First-principles data

r²SCAN with a full core hole predicts that an O atom (neighbours Ga at 1.82 Å (which has 4 O), Ga at 1.86 Å (4 O), In at 2.06 Å (6 O)) in amorphous form of InGaZnO4 (quenched sample no. 3, free of defects, convolved with a 1 eV broadening function, energies calibrated on the observed peak of ZnO) (remark: not checked against measurements; a learned potential made the glass) has an O K-edge σ_abs at peak 1 of 2 of 1.15 Mb and an absolute height of the 2nd of 2 peaks in the oxygen K-edge absorption spectrum of 0.39 Mb.